Compound & Case & Theory & Remark & Result \\
\hline
bare W(110) & reaction SiH3(NSi2H6) → Si3NH7* + H* + H* (in which further bonds part too), 1.13 nm² cell, gas at 10 Pa & transition-state theory on r²SCAN+rVV10 & this method missed its lab check on sticking probabilities; assumes that the H is carried off; no saddle was found; other bonds change too; the path is probably at a poor site; with estimated vibrations & log₁₀ of the net reaction rate per surface site (s⁻¹) at 150 °C, side reactions ignored -4.7; log₁₀ of the net reaction rate per surface site (s⁻¹) at 250 °C, side reactions ignored -1.3; log₁₀ of the net reaction rate per surface site (s⁻¹) at 350 °C, side reactions ignored 1.1; log₁₀ of the net reaction rate per surface site (s⁻¹) at 450 °C, side reactions ignored 2.7 \\
isolated Ag adatom at a close-packed step edge of Cu(100) & - & transition-state theory on r²SCAN+rVV10 & this method missed its lab check on barriers & rate constant k(25 °C) per path for terrace hops 100000 s⁻¹; rate constant k(100 °C) per path for terrace hops 3e+06 s⁻¹; rate constant k(250 °C) per path for terrace hops 1.5e+08 s⁻¹; rate constant k(400 °C) per path for terrace hops 1.3e+09 s⁻¹ \\